DFT results

- CdPbSeTe (space group P4/nmm): MS-B86bl strong-absorption onset (α = 10 μm⁻¹) 1.337 eV, R at 589 nm 56.77 %, extinction coefficient k at 589 nm 3.152, real refractive index (193 nm) 1.275, extinction coefficient k at 193 nm 1.669
- RbBaP (space group F-43m), on the lattice of KBaP: WC strong-absorption onset (α = 10 μm⁻¹) 1.920 eV, R at 589 nm 33.60 %, real refractive index (589 nm) 3.536, extinction coefficient k at 589 nm 0.853, real refractive index (193 nm) 1.045, extinction coefficient k at 193 nm 1.755
- BeNa2GeS4 (space group I-4): HSE06 hybrid DFT strong-absorption onset (α = 10 μm⁻¹) 4.636 eV, R at 589 nm 13.53 %, real refractive index (589 nm) 2.164, extinction coefficient k at 589 nm 0.000, real refractive index (193 nm) 2.740, extinction coefficient k at 193 nm 1.357
- rhombohedral HfLa2MgO6 (space group R3, #146): DFT (PBEsol) strong-absorption onset (α = 10 μm⁻¹) 4.843 eV, R at 589 nm 15.36 %, real refractive index (589 nm) 2.289, extinction coefficient k at 589 nm 0.000, real refractive index (193 nm) 2.635, extinction coefficient k at 193 nm 0.893
- triclinic SnHf3Cd4O12 (space group P-1, #2), +3% uniaxial strain along [001]: N12-SX strong-absorption onset (α = 10 μm⁻¹) 4.946 eV, R at 589 nm 11.84 %, real refractive index (589 nm) 2.049, extinction coefficient k at 589 nm 0.000, real refractive index (193 nm) 2.504, extinction coefficient k at 193 nm 0.459
- triclinic Al7N3Sb2As2 (space group P1, #1), on the lattice of Ga7N3Sb2As2: DFT (PBEsol) strong-absorption onset (α = 10 μm⁻¹) 1.521 eV, R at 589 nm 41.69 %, real refractive index (589 nm) 4.282, extinction coefficient k at 589 nm 1.213, real refractive index (193 nm) 1.502, extinction coefficient k at 193 nm 2.308
- orthorhombic MnCd3S3Se (space group Amm2, #38): r2SCAN meta-GGA strong-absorption onset (α = 10 μm⁻¹) 3.110 eV, R at 589 nm 19.64 %, real refractive index (589 nm) 2.579, extinction coefficient k at 589 nm 0.163, real refractive index (193 nm) 2.083, extinction coefficient k at 193 nm 1.464
- trigonal SnIn2MgO6 (space group P-3m1, #164), on the lattice of MgGa2SnO6: SCAN0 strong-absorption onset (α = 10 μm⁻¹) 4.528 eV, R at 589 nm 9.838 %, real refractive index (589 nm) 1.914, extinction coefficient k at 589 nm 0.000, real refractive index (193 nm) 2.011, extinction coefficient k at 193 nm 0.451
- 2H-WTe2 (space group P63/mmc), -0.75% uniaxial strain along [11-20]: HLE17 (remark: doubtful) strong-absorption onset (α = 10 μm⁻¹) 1.290 eV
- CaCu2HfS4 (space group I222), at 3 GPa: mTASK strong-absorption onset (α = 10 μm⁻¹) 2.255 eV, R at 589 nm 26.62 %, real refractive index (589 nm) 3.102, extinction coefficient k at 589 nm 0.288, real refractive index (193 nm) 2.438, extinction coefficient k at 193 nm 1.425
- orthorhombic CSe2 (space group Cmce, #64): MS-B86bl strong-absorption onset (α = 10 μm⁻¹) 2.550 eV, R at 589 nm 24.52 %, real refractive index (589 nm) 2.962, extinction coefficient k at 589 nm 0.000, real refractive index (193 nm) 1.362, extinction coefficient k at 193 nm 0.481
- MgCdSe2 (space group Amm2), +1% biaxial strain in the (100) plane: SOGGA strong-absorption onset (α = 10 μm⁻¹) 2.816 eV, R at 589 nm 21.64 %, real refractive index (589 nm) 2.721, extinction coefficient k at 589 nm 0.205, real refractive index (193 nm) 2.353, extinction coefficient k at 193 nm 2.000
- hexagonal PbTe (space group P63/mmc, #194), -1% uniaxial strain along [0001]: TASK strong-absorption onset (α = 10 μm⁻¹) 2.307 eV, R at 589 nm 42.48 %, real refractive index (589 nm) 4.741, extinction coefficient k at 589 nm 0.116, real refractive index (193 nm) 0.722, extinction coefficient k at 193 nm 2.183; vs expt.: unstrained PbTe (Fm-3m): refractive index 5.7 (infrared)
- tetragonal SnRaLiNaSe4 (space group I-4, #82), -2.4% biaxial strain in the (001) plane, other dimensions held: DD-r2SCANH strong-absorption onset (α = 10 μm⁻¹) 4.074 eV, R at 589 nm 15.38 %, real refractive index (589 nm) 2.291, extinction coefficient k at 589 nm 0.000, real refractive index (193 nm) 2.846, extinction coefficient k at 193 nm 1.745
- K2NaYCl6 (space group R-3), +1.5% biaxial strain in the (0001) plane: DFT (PBEsol) strong-absorption onset (α = 10 μm⁻¹) 5.372 eV, R at 589 nm 7.728 %, real refractive index (589 nm) 1.770, extinction coefficient k at 589 nm 0.000, real refractive index (193 nm) 1.526, extinction coefficient k at 193 nm 0.419
- HfZrMo4O16 (space group C2), +1% biaxial strain in the (001) plane, other dimensions held: r2SCAN meta-GGA strong-absorption onset (α = 10 μm⁻¹) 3.680 eV, R at 589 nm 17.08 %, real refractive index (589 nm) 2.409, extinction coefficient k at 589 nm 0.000, real refractive index (193 nm) 2.050, extinction coefficient k at 193 nm 1.165
- tetragonal AlGa4P5 (space group I-4m2, #119): DFT (PBEsol) strong-absorption onset (α = 10 μm⁻¹) 2.660 eV, R at 589 nm 33.97 %, real refractive index (589 nm) 3.793, extinction coefficient k at 589 nm 0.052, extinction coefficient k at 193 nm 2.756
- chalcopyrite AlAgSe2, +0.5% uniaxial strain along [001]: HSE03 strong-absorption onset (α = 10 μm⁻¹) 3.581 eV, R at 589 nm 20.58 %, real refractive index (589 nm) 2.660, extinction coefficient k at 589 nm 0.012, real refractive index (193 nm) 2.373, extinction coefficient k at 193 nm 1.470; vs expt.: unstrained AlAgSe2 (chalcopyrite, I-42d): refractive index 2.47
- α-SnSe (space group Pnma), +1.2% shear strain between [100] and [010]: GAM strong-absorption onset (α = 10 μm⁻¹) 1.465 eV, R at 589 nm 49.65 %, real refractive index (589 nm) 4.748, extinction coefficient k at 589 nm 2.163, real refractive index (193 nm) 0.875, extinction coefficient k at 193 nm 2.023; vs expt.: unstrained SnSe (Pnma): refractive index 3.8 (at 589 nm)
- orthorhombic ZrSeTe (space group I212121, #24), -0.5% uniaxial strain along [010]: evGW0@r2SCAN strong-absorption onset (α = 10 μm⁻¹) 2.818 eV, R at 589 nm 21.83 %, real refractive index (589 nm) 2.754, extinction coefficient k at 589 nm 0.000, real refractive index (193 nm) 1.464, extinction coefficient k at 193 nm 1.536
- tetragonal NbYO4 (space group I41/a, #88), +2% biaxial strain in the (001) plane: DFT (PBEsol) strong-absorption onset (α = 10 μm⁻¹) 4.173 eV, R at 589 nm 16.82 %, real refractive index (589 nm) 2.391, extinction coefficient k at 589 nm 0.000, real refractive index (193 nm) 2.572, extinction coefficient k at 193 nm 0.941
- Au4ZrS4 (space group I-42m): PBE0-1/3 strong-absorption onset (α = 10 μm⁻¹) 1.952 eV, R at 589 nm 35.82 %, real refractive index (589 nm) 3.296, extinction coefficient k at 589 nm 1.444, real refractive index (193 nm) 1.898, extinction coefficient k at 193 nm 1.756
- W3Se3S2Te (space group Cm), +2.25% shear strain between [100] and [010]: r2SCANh strong-absorption onset (α = 10 μm⁻¹) 2.384 eV, R at 589 nm 35.75 %, real refractive index (589 nm) 3.974, extinction coefficient k at 589 nm 0.018, real refractive index (193 nm) 2.319, extinction coefficient k at 193 nm 2.473
- cinnabar CdTe, +2.4% shear strain between [11-20] and [0001]: HSE12s strong-absorption onset (α = 10 μm⁻¹) 2.902 eV, R at 589 nm 31.66 %, real refractive index (589 nm) 3.554, extinction coefficient k at 589 nm 0.254, real refractive index (193 nm) 1.498, extinction coefficient k at 193 nm 2.414; vs expt.: unstrained CdTe (F-43m): refractive index 2.67 (at 2000 nm)